{"compound": "shorted FeCAP made of (001)-oriented Pca21 Hf0.5Zr0.5O2 and W(110) electrodes", "system": "8 cation planes thick, ordered alloy, bcc W strained to fit the film, abrupt single-domain model, polarization counted from cubic fluorite, with 1/2 O removed and 1/2 N added for each outermost cation at its top interface, polarized toward the top interface", "method": "TASK on r2SCAN+rVV10 geometries", "remark": "the same calculation in HSE06 missed its lab check", "electron barrier (interface that the polarization points away from) [eV]": 1.82, "electron barrier (interface that the polarization points toward) [eV]": 1.53, "hole barrier (interface that the polarization points away from) [eV]": 3.53, "hole barrier (interface that the polarization points toward) [eV]": 3.82}
{"compound": "tetragonal-phase (P4mm) PbTiO3(001) with SrO-terminated SrRuO3(001) top and bottom contacts shorted together", "system": "17 cation planes thick, ending in TiO2, at -1% biaxial strain, cubic perovskite SrRuO3 strained to fit the film, abrupt single-domain model", "method": "RPBE on r2SCAN+rVV10 geometries", "remark": "the same calculation in HSE06 missed its lab check; sensitive to spin; carriers spilled into the film in r2SCAN+rVV10, so barriers and fields reflect a pinned band edge, not the interface", "electron barrier (interface that the polarization points away from) [eV]": 1.27, "electron barrier (interface that the polarization points toward) [eV]": -0.27, "hole barrier (interface that the polarization points away from) [eV]": 0.38, "hole barrier (interface that the polarization points toward) [eV]": 1.92}